DFT results

* ZrHfO$_{4}$ (Pc, #7), $\mathrm{Y_{Hf}}$-$\mathrm{H_{i}}$ complex, polar orthorhombic phase, Hf and Zr in alternate (001) planes, charge -1, spin 1/2, about C1 symmetry, nucleus: Zr with 7 O at 2.10 to 2.30 Å and 1 H at 2.57 Å, with the most spin: HSE06 (remark: this charge is never the stable one) net spin on the atom (in its Voronoi cell) 0.338 electrons, net s spin on the atom (in its PAW sphere) 0.033 electrons, net p spin on the atom (in its PAW sphere) 0.004 electrons, net d spin on the atom (in its PAW sphere) 0.259 electrons, net f spin on the atom (in its PAW sphere) 0.001 electrons